Relaxed structures from a DFT study of an O vacancy near the interface of orthorhombic Hf0.5Zr0.5O2(100) on amorphous Al2O3

They can include metastable forms and reference structures, such as a clean host or a free molecule. Learned potentials proposed many of the starting structures, and made any amorphous part.

A periodic cell (Al54Hf25O180Zr25, charge +2), relaxed in r2SCAN:
284
Lattice="11.3069 0 0 0.0483 11.343 0 0 0 24.4208" pbc="T T T"
O 6.191 1.585 0.103
O 7.101 3.969 0.086
O 3.615 8.188 0.11
O 7.505 8.704 0.096
O 4.486 10.759 0.081
O 1.393 3.404 0.192
O 4.68 4.485 0.227
O 8.617 6.127 0.155
O 10.07 10.088 0.357
O 8.928 2.173 0.46
O 11.12 6.46 0.508
O 1.807 10.988 0.515
Zr 6.414 11.092 0.942
Zr 4.137 6.392 1.053
Zr 1.911 1.639 1.155
Zr 8.861 4.269 1.154
Zr 11.094 8.337 1.222
Hf 1.071 5.075 1.424
Hf 9.863 0.622 1.539
Hf 5.536 3.044 1.462
Hf 7.538 7.229 1.493
Hf 3.244 9.738 1.459
O 3.788 1.82 1.809
O 8.167 10.943 1.952
O 10.648 4.036 2.063
O 1.543 8.602 2.057
O 5.92 6.184 2.225
O 9.435 7.932 2.402
O 0.403 1.144 2.496
O 2.792 5.647 2.532
O 5.08 10.222 2.468
O 7.306 3.421 2.572
O 6.069 1.218 2.697
O 3.858 8.009 2.731
O 1.626 3.402 2.788
O 8.363 5.686 2.786
O 10.576 10.277 2.833
O 0.369 6.411 3.093
O 7.088 8.552 3.098
O 2.636 10.96 3.108
O 9.383 1.77 3.197
O 4.872 3.944 3.219
Zr 4.348 0.659 3.713
Zr 8.799 9.673 3.69
Zr 11.137 2.904 3.777
Zr 2.108 7.441 3.78
Zr 6.583 5.144 3.856
Hf 7.551 1.864 4.064
Hf 3.064 4.101 4.107
Hf 9.874 6.389 4.058
Hf 5.321 8.672 4.077
Hf 0.799 10.912 4.082
O 3.167 2.038 4.624
O 9.987 4.357 4.65
O 0.94 8.875 4.634
O 7.712 11.133 4.611
O 5.435 6.632 4.698
O 0.143 1.29 5.125
O 2.406 5.843 5.136
O 9.209 8.112 5.073
O 4.683 10.408 5.12
O 6.93 3.554 5.193
O 5.793 1.328 5.354
O 1.294 3.572 5.399
O 8.081 5.856 5.376
O 3.548 8.147 5.385
O 10.358 10.386 5.409
O 8.841 2.046 5.813
O 4.334 4.313 5.844
O 11.124 6.584 5.803
O 6.614 8.87 5.801
O 2.083 11.093 5.831
Zr 1.948 1.804 6.389
Zr 8.743 4.108 6.393
Zr 4.223 6.388 6.399
Zr 11.008 8.649 6.377
Zr 6.511 10.925 6.365
Hf 9.978 0.631 6.698
Hf 5.491 2.9 6.724
Hf 0.972 5.173 6.707
Hf 7.756 7.447 6.691
Hf 3.266 9.722 6.731
O 3.79 1.726 7.29
O 10.583 4.024 7.293
O 6.07 6.291 7.262
O 1.541 8.612 7.293
O 8.32 10.825 7.283
O 0.45 1.126 7.728
O 2.738 5.679 7.729
O 9.511 7.975 7.726
O 7.256 3.44 7.769
O 5.061 10.218 7.807
O 6.161 1.175 7.997
O 1.622 3.404 8.025
O 8.446 5.693 7.983
O 3.909 7.984 8.024
O 10.649 10.216 8.018
O 9.397 1.799 8.449
O 4.901 4.006 8.494
O 0.386 6.327 8.451
O 7.156 8.521 8.479
O 2.696 10.828 8.51
Zr 4.411 0.602 9.01
Zr 11.099 2.901 9.005
Zr 6.613 5.207 9.005
Zr 2.121 7.421 9.001
Zr 8.844 9.733 9.061
Hf 3.09 4.048 9.329
Hf 9.871 6.44 9.305
Hf 0.824 10.809 9.268
Hf 7.587 1.921 9.36
Hf 5.381 8.607 9.412
O 3.24 2.006 9.924
O 5.341 6.562 9.869
O 0.928 8.822 9.908
O 7.734 11.227 9.928
O 10.114 4.442 9.994
O 0.191 1.203 10.284
O 2.427 5.758 10.262
O 6.985 3.64 10.357
O 9.308 8.139 10.351
O 8.058 5.961 10.541
O 4.753 10.363 10.534
O 1.312 3.477 10.649
O 10.351 10.451 10.649
O 5.767 1.389 10.665
O 3.515 8.103 10.719
O 8.942 2.156 11.061
O 6.808 8.935 11.075
O 11.078 6.665 11.226
O 2.11 10.919 11.22
O 4.299 4.256 11.28
Zr 1.924 1.576 11.46
Zr 8.623 4.242 11.618
Zr 4.093 6.299 11.647
Zr 11.043 8.739 11.647
Zr 6.562 10.924 11.662
Hf 0.794 5.066 11.782
Hf 10.076 0.797 11.967
Hf 7.89 7.451 12.002
Hf 3.434 9.604 12.128
Hf 5.356 2.746 12.184
O 5.913 6.842 12.388
O 10.472 4.205 12.632
O 8.48 11.023 12.587
O 2.21 6.035 12.75
O 3.418 1.882 12.781
O 1.477 8.611 12.837
O 0.44 1.687 12.882
O 7.103 3.4 12.944
O 9.425 8.486 12.951
O 8.351 5.701 13.084
O 6.041 0.957 13.158
O 5.261 9.827 13.279
O 10.998 10.453 13.285
O 3.86 7.685 13.474
O 9.474 2.014 13.82
O 1.382 3.874 13.814
Al 10.972 3.035 13.869
Al 9.307 10.067 13.854
Al 5.627 7.604 14.014
O 2.876 10.417 13.955
Al 2.868 2.874 14.108
Al 2.273 7.169 14.098
O 4.405 3.692 14.172
O 7.418 7.841 14.18
Al 1.202 9.883 14.22
Al 7.947 2.7 14.304
Al 6.392 0.269 14.729
Al 7.686 5.685 14.725
O 5.883 5.905 14.851
Al 4.252 9.895 15.014
O 7.902 10.556 15.064
Al 4.434 5.029 15.273
O 2.689 5.672 15.341
O 1.538 8.283 15.309
O 7.046 1.734 15.411
O 8.175 4.084 15.38
Al 8.615 8.104 15.437
O 5.213 8.417 15.543
O 9.981 9.223 15.451
O 10.88 3.808 15.598
O 2.139 2.544 15.706
Al 1.302 4.289 15.7
O 0.837 11.011 15.666
O 5.111 11.267 15.798
O 8.801 6.481 15.956
Al 1.591 1.047 16.516
O 3.255 9.871 16.543
Al 11.063 10.016 16.648
Al 9.411 3.913 16.663
Al 8.249 10.419 16.821
O 4.395 4.824 17.029
Al 2.218 8.576 16.968
O 7.83 8.668 17
Al 7.335 1.975 17.107
Al 6.031 8.094 17.059
O 9.086 2.261 17.278
O 1.263 5.019 17.378
O 6.615 6.455 17.543
O 9.821 10.915 17.457
Al 4.338 10.991 17.478
O 7.268 0.281 17.675
Al 2.95 5.62 17.662
O 2.798 0.711 17.751
O 0.429 1.423 17.782
O 6.454 3.218 17.781
Al 8.554 6.64 17.832
O 3.138 7.342 17.778
O 0.726 9.136 17.82
Al 5.917 4.817 17.948
O 5.378 9.416 17.965
O 9.046 4.918 18.076
Al 10.068 1.169 18.325
O 10.324 7.071 18.301
Al 0.234 5.79 18.644
O 5.055 0.319 18.969
Al 1.658 1.1 19.155
Al 0.039 8.296 19.31
Al 6.885 0.119 19.404
O 3.17 5.364 19.435
O 1.247 6.981 19.462
O 5.875 4.888 19.702
O 8.011 6.767 19.71
Al 5.02 9.215 19.653
O 10.204 2.164 19.819
O 1.707 2.845 19.763
Al 3.078 7.252 19.849
O 3.235 9.19 19.848
O 8.833 0.212 19.89
O 10.895 4.743 19.891
O 5.021 7.474 19.89
O 0.53 11.191 19.939
Al 9.088 5.073 20.065
O 9.815 8.898 20.11
O 6.82 1.612 20.345
Al 3.076 3.868 20.321
O 6.447 10.046 20.339
O 2.774 0.521 20.445
Al 4.45 1.065 20.437
O 4.463 2.817 20.371
O 8.104 3.688 20.379
Al 6.318 6.423 20.352
Al 0.125 3.191 20.465
Al 6.276 3.353 20.561
Al 10.26 10.585 20.635
Al 8.603 1.974 20.652
Al 2.053 10.238 20.732
O 0.816 8.932 20.948
Al 8.922 7.701 21.17
O 9.298 5.993 21.612
O 3.027 7.19 21.817
O 4.993 0.288 21.953
O 2.52 4.3 21.982
O 7.729 8.704 22.023
O 6.422 6.236 22.084
Al 6.327 10.311 22.098
O 0.241 2.743 22.158
O 6.243 3.486 22.342
O 8.753 2.033 22.408
O 0.461 6.36 22.436
Al 0.277 8.119 22.408
O 2.768 10.116 22.405
O 10.297 10.591 22.382
O 5.288 8.901 22.521
Al 2.119 5.912 22.663
Al 3.586 8.579 22.813
O 9.868 8.012 22.88
Al 1.806 2.986 22.959
Al 3.645 0.144 23.112
Al 6.576 7.781 23.102
Al 10.063 6.002 23.32
O 2.744 1.604 23.396
Al 10.19 2.465 23.424
Al 6.049 4.97 23.426
Al 8.838 9.598 23.401
O 7.441 10.888 23.365
Al 7.344 2.47 23.464
O 10.032 4.22 23.778
O 0.818 8.949 23.821
Al 0.246 10.692 23.81
O 11.134 1.104 24.248
O 5.911 6.69 24.33
O 2.403 5.848 24.387

A periodic cell (Al54Hf25O180Zr25), relaxed in r2SCAN:
284
Lattice="11.3069 0 0 0.0483 11.343 0 0 0 24.4208" pbc="T T T"
O 7.114 3.966 0.034
O 6.199 1.6 0.086
O 3.617 8.191 0.115
O 7.515 8.711 0.122
O 4.489 10.785 0.096
O 1.386 3.415 0.161
O 4.696 4.489 0.225
O 8.622 6.129 0.157
O 10.082 10.09 0.383
O 8.996 2.182 0.505
O 11.131 6.458 0.518
O 1.816 10.992 0.527
Zr 6.431 11.1 0.938
Zr 1.916 1.657 1.136
Zr 8.871 4.258 1.145
Zr 4.144 6.395 1.055
Zr 11.106 8.329 1.231
Hf 1.079 5.075 1.418
Hf 9.882 0.623 1.549
Hf 5.546 3.047 1.458
Hf 7.552 7.221 1.505
Hf 3.258 9.741 1.464
O 3.793 1.826 1.8
O 8.175 10.955 1.967
O 10.658 4.043 2.071
O 1.556 8.599 2.067
O 5.937 6.168 2.227
O 9.449 7.926 2.418
O 0.423 1.14 2.497
O 2.804 5.643 2.528
O 5.1 10.215 2.47
O 7.318 3.414 2.556
O 6.074 1.221 2.701
O 3.875 8.003 2.734
O 1.641 3.399 2.781
O 8.379 5.676 2.794
O 10.587 10.273 2.861
O 0.384 6.407 3.103
O 7.105 8.542 3.112
O 2.655 10.941 3.129
O 9.403 1.764 3.222
O 4.885 3.939 3.22
Zr 4.362 0.644 3.726
Zr 8.815 9.663 3.711
Zr 11.158 2.896 3.784
Zr 2.125 7.434 3.792
Zr 6.601 5.134 3.867
Hf 7.568 1.847 4.074
Hf 3.081 4.09 4.115
Hf 9.891 6.375 4.075
Hf 5.337 8.661 4.092
Hf 0.815 10.902 4.102
O 3.184 2.024 4.627
O 0.954 8.864 4.649
O 7.726 11.12 4.627
O 10.012 4.342 4.66
O 5.449 6.62 4.697
O 0.159 1.282 5.137
O 2.424 5.829 5.135
O 9.228 8.101 5.096
O 4.7 10.396 5.129
O 6.951 3.535 5.189
O 5.813 1.308 5.374
O 1.322 3.556 5.41
O 8.104 5.838 5.383
O 3.566 8.134 5.387
O 10.376 10.375 5.438
O 8.853 2.022 5.835
O 4.359 4.293 5.844
O 11.139 6.567 5.817
O 6.636 8.854 5.811
O 2.099 11.082 5.844
Zr 1.965 1.791 6.414
Zr 8.764 4.089 6.418
Zr 4.242 6.371 6.416
Zr 11.023 8.635 6.41
Zr 6.524 10.908 6.397
Hf 9.994 0.618 6.731
Hf 5.512 2.88 6.749
Hf 0.981 5.149 6.729
Hf 7.783 7.427 6.716
Hf 3.277 9.703 6.752
O 3.803 1.714 7.304
O 10.602 3.982 7.303
O 6.1 6.259 7.253
O 1.556 8.582 7.301
O 8.334 10.818 7.316
O 0.471 1.109 7.749
O 2.752 5.659 7.724
O 7.279 3.413 7.771
O 9.543 7.952 7.774
O 5.071 10.202 7.812
O 6.167 1.156 8.043
O 8.475 5.673 7.994
O 3.922 7.959 8.012
O 10.668 10.203 8.042
O 1.633 3.388 8.057
O 9.417 1.767 8.493
O 4.917 3.98 8.495
O 0.397 6.29 8.459
O 7.185 8.506 8.464
O 2.704 10.808 8.512
Zr 6.648 5.166 9.021
Zr 2.141 7.391 9.024
Zr 4.411 0.587 9.06
Zr 11.126 2.866 9.061
Zr 8.865 9.716 9.097
Hf 0.839 10.824 9.31
Hf 7.622 1.862 9.426
Hf 3.118 4.011 9.367
Hf 9.904 6.397 9.36
Hf 5.41 8.586 9.415
O 5.382 6.539 9.833
O 0.954 8.817 9.928
O 3.215 1.974 9.952
O 10.085 4.371 10.002
O 7.734 11.182 9.977
O 0.203 1.193 10.329
O 2.462 5.731 10.257
O 7.032 3.595 10.36
O 9.33 8.118 10.435
O 4.771 10.338 10.524
O 8.083 5.899 10.555
O 10.323 10.442 10.648
O 5.756 1.359 10.729
O 1.326 3.478 10.722
O 3.547 8.073 10.677
O 6.819 8.9 11.016
O 8.898 2.022 11.18
O 4.378 4.241 11.227
O 11.148 6.615 11.181
O 2.137 10.927 11.201
Zr 1.892 1.563 11.552
Zr 4.141 6.281 11.642
Zr 8.632 4.173 11.673
Zr 11.081 8.763 11.676
Zr 6.559 10.871 11.722
Hf 0.825 5.06 11.877
Hf 7.927 7.428 11.983
Hf 3.428 9.569 12.108
Hf 10.026 0.63 12.194
Hf 5.336 2.741 12.228
O 5.943 6.852 12.34
O 10.469 4.153 12.66
O 2.338 5.988 12.744
O 8.481 10.674 12.731
O 3.417 2.022 12.788
O 1.548 8.557 12.798
O 0.402 1.679 12.96
O 7.089 3.407 12.981
O 8.325 5.713 13.117
O 11.143 10.378 13.127
O 6.13 0.931 13.227
O 9.743 8.06 13.177
O 5.238 9.821 13.198
O 3.881 7.737 13.425
O 7.426 8.27 13.838
O 9.424 2.01 13.914
O 1.338 3.969 13.943
Al 5.675 7.829 13.896
O 2.891 10.458 13.904
Al 10.967 3.019 13.97
Al 2.249 7.236 14.042
O 4.389 3.876 14.129
Al 8.736 9.486 14.117
Al 2.866 2.979 14.199
Al 1.218 9.937 14.203
Al 7.909 2.755 14.38
Al 7.69 5.779 14.766
O 5.937 6.123 14.799
Al 10.302 7.285 14.842
Al 6.427 0.335 14.854
Al 4.24 9.977 15.01
Al 4.469 5.235 15.203
O 2.754 5.923 15.345
O 1.578 8.412 15.277
O 7.81 10.558 15.276
O 8.068 4.169 15.436
Al 0.845 5.123 15.409
O 10.061 9.051 15.439
O 6.999 1.827 15.511
O 2.337 2.112 15.527
O 5.295 8.554 15.492
O 10.774 3.901 15.605
O 0.786 10.985 15.648
O 8.89 6.645 15.773
O 5.083 11.341 15.819
Al 1.658 0.928 16.503
O 3.241 9.941 16.514
Al 11.02 9.986 16.608
Al 9.343 4.018 16.677
O 4.425 4.914 16.947
Al 6.117 8.169 17.012
Al 2.213 8.648 16.952
Al 8.22 10.32 16.978
Al 7.311 2.004 17.209
O 1.165 5.256 17.234
O 9.062 2.353 17.287
O 6.626 6.48 17.443
O 7.848 8.655 17.363
Al 2.911 5.682 17.493
O 9.822 10.929 17.463
Al 4.337 11.012 17.496
O 0.472 1.422 17.744
Al 8.546 6.906 17.686
O 7.301 0.309 17.766
O 3.091 7.402 17.787
O 0.726 9.182 17.819
O 2.785 0.646 17.85
O 6.421 3.236 17.921
Al 5.92 4.879 17.913
O 5.328 9.434 17.931
O 8.961 5.099 18.013
Al 10.116 1.237 18.192
O 10.324 7.168 18.274
Al 0.21 5.869 18.611
O 5.052 0.307 19.011
Al 1.641 1.104 19.172
O 3.101 5.362 19.309
Al 0.04 8.355 19.316
Al 6.887 0.113 19.478
O 1.209 7.014 19.505
Al 4.984 9.242 19.618
O 1.658 2.858 19.746
O 5.842 4.966 19.678
O 7.969 6.835 19.728
O 10.171 2.11 19.773
O 10.837 4.741 19.781
Al 3.05 7.262 19.775
O 3.207 9.224 19.845
O 4.977 7.503 19.88
Al 9.025 5.15 19.964
O 0.519 11.206 19.975
O 8.733 0.171 20.069
O 9.824 8.924 20.142
Al 3.035 3.895 20.247
O 4.431 2.85 20.318
O 8.105 3.709 20.32
Al 6.295 6.484 20.347
Al 4.437 1.096 20.448
O 6.782 1.645 20.366
Al 0.061 3.203 20.412
O 6.406 10.021 20.36
O 2.754 0.566 20.512
Al 6.254 3.396 20.454
Al 8.575 1.978 20.644
Al 10.235 10.616 20.666
Al 2.046 10.264 20.753
O 0.82 8.959 20.979
Al 8.899 7.717 21.145
O 9.309 6.008 21.57
O 3.03 7.188 21.811
O 2.502 4.306 21.94
O 5.001 0.313 21.969
O 7.739 8.728 22.05
O 0.199 2.758 22.12
O 6.412 6.275 22.084
Al 6.323 10.31 22.109
O 6.198 3.539 22.272
O 8.717 2.076 22.413
O 0.461 6.362 22.444
Al 0.271 8.122 22.412
O 2.778 10.117 22.423
O 10.297 10.587 22.418
Al 2.122 5.913 22.648
O 5.291 8.911 22.565
Al 3.586 8.57 22.808
Al 1.777 2.986 22.913
O 9.866 8.003 22.905
Al 3.643 0.154 23.113
Al 6.585 7.798 23.12
Al 10.055 6.01 23.293
O 2.729 1.613 23.389
Al 7.252 2.507 23.366
Al 10.173 2.471 23.427
Al 6.045 4.995 23.403
Al 8.85 9.6 23.411
O 7.436 10.89 23.385
O 10.034 4.232 23.772
O 0.821 8.945 23.833
Al 0.255 10.688 23.822
O 11.153 1.106 24.233
O 5.92 6.697 24.34
O 2.418 5.847 24.377

A periodic cell (Al54Hf25O180Zr25, charge +1, net moment 1 μB), relaxed in r2SCAN:
284
Lattice="11.3069 0 0 0.0483 11.343 0 0 0 24.4208" pbc="T T T"
O 6.201 1.602 0.095
O 7.111 3.978 0.062
O 3.619 8.2 0.11
O 7.513 8.722 0.113
O 4.491 10.78 0.09
O 1.399 3.422 0.185
O 4.694 4.495 0.223
O 8.624 6.14 0.155
O 10.079 10.105 0.365
O 8.963 2.186 0.476
O 11.131 6.472 0.515
O 1.816 11 0.521
Zr 6.426 11.102 0.942
Zr 8.87 4.273 1.149
Zr 4.144 6.4 1.054
Zr 1.915 1.657 1.15
Zr 11.1 8.348 1.221
Hf 1.075 5.084 1.426
Hf 9.872 0.632 1.544
Hf 5.543 3.052 1.46
Hf 7.547 7.231 1.5
Hf 3.252 9.744 1.463
O 3.793 1.826 1.807
O 8.174 10.955 1.963
O 10.654 4.04 2.07
O 1.548 8.601 2.063
O 5.932 6.177 2.229
O 9.447 7.934 2.412
O 0.413 1.144 2.499
O 2.801 5.645 2.531
O 5.091 10.219 2.469
O 7.314 3.419 2.567
O 6.071 1.221 2.703
O 3.866 8.007 2.732
O 1.634 3.401 2.791
O 8.373 5.685 2.791
O 10.583 10.277 2.846
O 0.379 6.4 3.108
O 7.098 8.548 3.109
O 2.645 10.949 3.122
O 9.392 1.768 3.214
O 4.879 3.942 3.223
Zr 4.356 0.647 3.724
Zr 8.811 9.667 3.705
Zr 11.149 2.897 3.785
Zr 2.118 7.433 3.789
Zr 6.595 5.135 3.864
Hf 7.558 1.851 4.075
Hf 3.074 4.089 4.116
Hf 9.883 6.376 4.073
Hf 5.33 8.658 4.088
Hf 0.806 10.902 4.096
O 3.175 2.023 4.631
O 0.944 8.863 4.646
O 7.717 11.12 4.625
O 9.999 4.343 4.662
O 5.439 6.617 4.702
O 0.148 1.28 5.136
O 2.413 5.827 5.139
O 9.217 8.1 5.092
O 4.689 10.393 5.125
O 6.938 3.537 5.198
O 5.801 1.308 5.373
O 1.308 3.554 5.412
O 8.092 5.838 5.382
O 3.554 8.13 5.387
O 10.362 10.374 5.426
O 8.843 2.023 5.834
O 11.127 6.565 5.82
O 6.623 8.85 5.811
O 2.086 11.078 5.842
O 4.344 4.289 5.854
Zr 1.953 1.787 6.408
Zr 8.75 4.089 6.414
Zr 4.227 6.366 6.412
Zr 11.011 8.633 6.399
Zr 6.511 10.904 6.388
Hf 9.98 0.613 6.721
Hf 5.5 2.875 6.748
Hf 0.968 5.145 6.726
Hf 7.768 7.424 6.711
Hf 3.262 9.697 6.744
O 3.791 1.711 7.308
O 10.588 3.979 7.307
O 6.083 6.257 7.263
O 1.541 8.576 7.303
O 8.322 10.809 7.311
O 0.455 1.105 7.748
O 2.737 5.651 7.73
O 7.268 3.408 7.785
O 9.527 7.949 7.77
O 5.056 10.193 7.807
O 6.157 1.147 8.037
O 8.459 5.669 7.992
O 3.903 7.951 8.018
O 10.656 10.195 8.031
O 1.62 3.377 8.054
O 9.402 1.756 8.491
O 4.904 3.971 8.505
O 0.382 6.287 8.464
O 7.167 8.497 8.468
O 2.69 10.806 8.509
Zr 4.398 0.574 9.043
Zr 6.628 5.161 9.017
Zr 2.125 7.381 9.019
Zr 11.106 2.858 9.05
Zr 8.849 9.711 9.083
Hf 9.884 6.4 9.349
Hf 0.824 10.816 9.293
Hf 7.606 1.858 9.421
Hf 3.099 4.003 9.358
Hf 5.389 8.571 9.41
O 5.352 6.52 9.848
O 0.949 8.815 9.929
O 3.216 1.967 9.962
O 10.079 4.377 10.005
O 7.721 11.177 9.976
O 0.191 1.176 10.331
O 2.436 5.715 10.266
O 6.981 3.583 10.385
O 9.308 8.115 10.431
O 8.058 5.893 10.548
O 4.745 10.323 10.516
O 10.31 10.429 10.634
O 5.745 1.336 10.717
O 1.306 3.454 10.7
O 3.526 8.054 10.7
O 6.788 8.89 11.017
O 8.898 2.041 11.163
O 11.125 6.624 11.187
O 2.127 10.919 11.206
O 4.325 4.218 11.268
Zr 1.889 1.556 11.533
Zr 8.613 4.181 11.658
Zr 4.117 6.264 11.655
Zr 11.076 8.756 11.66
Zr 6.528 10.858 11.707
Hf 0.81 5.049 11.835
Hf 7.9 7.429 11.973
Hf 10.023 0.621 12.148
Hf 3.403 9.559 12.107
Hf 5.364 2.724 12.202
O 5.921 6.833 12.353
O 10.448 4.182 12.657
O 8.456 10.704 12.699
O 3.424 1.925 12.829
O 2.283 5.984 12.751
O 1.534 8.544 12.82
O 0.392 1.647 12.95
O 7.088 3.413 12.987
O 8.319 5.726 13.113
O 11.134 10.375 13.115
O 6.115 0.931 13.215
O 9.692 8.115 13.163
O 5.199 9.805 13.194
O 3.867 7.676 13.49
O 1.364 3.883 13.816
O 7.4 8.29 13.826
O 9.419 1.999 13.886
Al 10.94 3.01 13.898
Al 5.667 7.792 13.914
O 2.875 10.433 13.922
Al 2.904 2.959 14.14
Al 2.238 7.174 14.073
Al 8.674 9.552 14.078
O 4.43 3.809 14.156
Al 1.203 9.924 14.187
Al 7.921 2.749 14.37
Al 7.712 5.75 14.77
O 5.952 6.078 14.819
Al 10.181 7.444 14.819
Al 6.39 0.362 14.853
Al 4.237 9.945 15.007
Al 4.493 5.174 15.233
O 1.52 8.339 15.298
O 7.763 10.577 15.261
O 8.168 4.154 15.424
O 2.708 5.721 15.353
O 10.036 9.159 15.423
O 6.989 1.847 15.501
O 5.31 8.541 15.502
O 10.865 3.801 15.615
O 0.834 11.076 15.623
O 2.159 2.61 15.725
Al 1.275 4.354 15.681
O 4.975 0.024 15.787
O 8.897 6.668 15.76
Al 1.593 1.097 16.505
O 3.241 9.902 16.52
Al 11.052 10.068 16.593
Al 9.41 3.965 16.696
Al 8.236 10.318 16.948
O 4.456 4.904 16.986
Al 6.14 8.17 17.021
Al 2.204 8.622 16.962
Al 7.333 2.002 17.197
O 9.078 2.326 17.33
O 1.26 5.072 17.356
O 6.663 6.476 17.445
O 7.872 8.654 17.354
O 9.824 10.944 17.441
Al 4.318 11.018 17.476
Al 2.969 5.656 17.601
O 7.285 0.3 17.722
Al 8.573 6.901 17.696
O 2.784 0.737 17.756
O 0.427 1.459 17.774
O 3.108 7.38 17.769
O 0.728 9.216 17.8
O 6.45 3.239 17.898
Al 5.967 4.878 17.93
O 5.348 9.451 17.921
O 9.03 5.09 17.997
O 10.366 7.165 18.237
Al 10.072 1.188 18.317
Al 0.234 5.855 18.613
O 5.043 0.325 18.986
Al 1.647 1.136 19.156
Al 0.05 8.36 19.288
Al 6.887 0.137 19.433
O 3.164 5.393 19.391
O 1.239 7.03 19.469
Al 5.014 9.258 19.61
O 5.873 4.963 19.689
O 8.005 6.828 19.716
O 10.215 2.178 19.823
O 1.696 2.886 19.756
O 10.867 4.781 19.825
Al 3.077 7.284 19.814
O 3.23 9.231 19.832
O 8.833 0.235 19.917
O 5.013 7.52 19.876
O 0.529 11.222 19.942
Al 9.054 5.16 19.983
O 9.83 8.928 20.121
O 4.463 2.854 20.342
O 8.117 3.73 20.321
Al 3.074 3.906 20.293
Al 6.322 6.487 20.349
O 6.439 10.057 20.344
Al 4.447 1.101 20.441
O 6.824 1.643 20.354
Al 0.11 3.248 20.448
O 2.767 0.566 20.456
Al 6.282 3.399 20.49
Al 8.609 2.017 20.642
Al 10.264 10.615 20.645
Al 2.059 10.273 20.733
O 0.824 8.974 20.955
Al 8.915 7.728 21.153
O 9.31 6.019 21.587
O 3.033 7.214 21.81
O 5 0.318 21.957
O 2.529 4.325 21.968
O 7.739 8.733 22.037
O 0.238 2.787 22.147
O 6.419 6.277 22.085
Al 6.329 10.326 22.1
O 6.243 3.529 22.297
O 8.747 2.076 22.404
O 0.469 6.38 22.436
Al 0.279 8.14 22.4
O 2.781 10.139 22.405
O 10.298 10.61 22.394
O 5.295 8.924 22.546
Al 2.128 5.936 22.658
Al 3.591 8.596 22.811
Al 1.808 3.01 22.944
O 9.873 8.027 22.891
Al 3.652 0.166 23.117
Al 6.584 7.806 23.114
Al 10.062 6.022 23.302
O 2.745 1.624 23.393
Al 7.309 2.499 23.416
Al 10.193 2.486 23.423
Al 6.056 4.994 23.41
Al 8.846 9.613 23.404
O 7.443 10.905 23.372
O 10.039 4.242 23.779
O 0.824 8.964 23.82
Al 0.255 10.707 23.813
O 11.151 1.121 24.24
O 5.921 6.706 24.339
O 2.413 5.86 24.384
